Calculated properties

With r²SCAN, we obtain for the Σ41 (910)[001] symmetric tilt grain boundary in bcc Nb (remark: may depend on the cell's size) a nearest-neighbor Nb-Nb distance (shortest) of 2.60 angstrom.